DFT results

hybrid DFT (HSE06) gives a Ga dangling bond (backed by three N) with Si in place of the Ga near the interface of HfO2 on GaN(0001) (0.7 Å deep in GaN, interface 1, Ga-face (0001) GaN/HfO<sub>2</sub>) (remark: one site in one model; a hybrid's energy for a metal is a doubtful reference; not checked against measurements) a passivation reaction energy (negative if exothermic) exchanging atoms with Si and α-Ga (Fermi level at mid-gap of GaN) of -0.42 eV.